Simulation summary

NH2 adsorbed on NH-precovered Rh(111) with 6.0 NH per nm², 1.01 nm² cell
functional: rev-vdW-DF2
closest N(ads)–Rh(surf) contact: 2.08 Å
nitrogen–hydrogen bond length in the adsorbate: 1.02 Å